Simulation summary

## amorphous InGaZnO4 with a low mass density of 5.24 g cm⁻³, O atom (bonded to 2 Ga and 2 Zn at 1.88 to 2.17 Å), undefected host, quenched structure no. 3
HSE06 on r2SCAN geometries results
remark: such values missed their lab check; a learned potential made the glass
NQCC C_Q for ¹⁷O: 2.34 MHz